formula	symmetry	case	theory	formation energy from the elements [eV/atom]
Mo2Se3Te	P3m1	P3m1-ordered, unlike-pair fraction 15%	PBE+D3(BJ)	-0.56
Al3GaIn2P6	Cm	-	PET-OMat-S (machine-learned potential)	-0.44
GeSi3Ti2	Aem2	-	DFT (r2SCAN)	-0.27
LiO6Os2Rb2	R-3	-	SevenNet-l3i5 (machine-learned potential)	-1.21